r²SCAN on r²SCAN+rVV10 geometries predicts that an unsupported 8-cation-layer HfO₂ (112) slab cleaved from the tetragonal P42/nmc phase (indexing cell 3.6 Å × 3.6 Å × 5.2 Å, HCl uptake of 3 per 36 Å² per side) (remark: not checked against measurements; it may have no barrier to the lower form; only metastable) has a surface formation energy (mean of both faces, relative to the crystal and free HCl at 0 K) of -0.27 J m-2 and an energy with respect to the bulk monoclinic (P21/c) phase and isolated HCl at 0 K of 72.0 meV per cation.
DFT-r2SCAN predicts that a Zn atom (bonded to 4 O; 3.84 Å from the defect) at interstitial H (charge -1; as a hydroxyl; nearest metals Zn at 2.5 Å, Zn at 2.5 Å, Zn at 2.6 Å, Zn at 2.6 Å and Zn at 2.9 Å) in amorphous Ga-Zn oxide (Ga:Zn = 1:5) (remark: such values missed their lab check; a learned potential made the glass; it may ionize in a larger cell; metals trap two of the electrons, and in HSE06 such forms are almost never as stable as charge +1; includes a lasting rearrangement of the glass; the sign means little, as η is near 1) has a ⁶⁷Zn quadrupole coupling constant (C_Q) of -16.6 MHz and an EFG asymmetry parameter η of 0.91.
optB86b-vdW on r²SCAN geometries gives Fe diffusion via vacancies in TiSi₂ (titanium disilicide) (#63) (Ti-site substitution plus Ti vacancy, a < c < b cell convention) (remark: the same calculation in r2SCAN missed its lab check; an upper bound) an activation energy for diffusion with a frozen-in vacancy concentration of 3.69 eV.
r²SCAN-D4//ωB97X-D3(BJ) gives gaseous Rh(NH2)2Cl a ΔE(singlet → triplet) of 45.6 kJ mol⁻¹.